Computed values

Within optB88-vdW+U, Co3IrSb4TeSe3 (space group R3) is found to have an electron effective mass m* of 1.54 m_e. Within DFT-PBEsol, ordered Sc$_{0.25}$In$_{0.5}$Al$_{0.25}$N (space group Cmmm, #65) is found to have an electron effective mass m* of 0.16 m_e. Within DFT-r2SCAN, Fe3NiB2 (space group Fmm2) is found to have a V/N of 9.0 A^3/atom. Ba$_5$OSe$_4$ (space group Immm, #71) was studied in DFT-PBEsol, where its harmonic mean of the directional hole effective masses equals 0.507 m_e.